{"formula": "BaPt2Bi2", "sg": "P4/nmm", "xc": "r2SCAN+rVV10", "V/N [A^3/atom]": 26}
{"formula": "orthorhombic C1 Ca1 Li2", "sg": "Pmmn", "xc": "r2SCAN", "theoretical E_gap [eV]": 0.0}
{"formula": "orthorhombic Ge1 Pt1 Ta1", "sg": "Pnma", "xc": "r2SCAN", "V/N [A^3/atom]": 16}
{"formula": "hexagonal Hg3 Sr1", "sg": "P6₃/mmc", "xc": "r2SCAN", "mass density [g/cm³]": 10.50, "atomization energy per atom [eV atom⁻¹]": 1.26, "Fermi-level density of states [per eV per atom]": 0.47}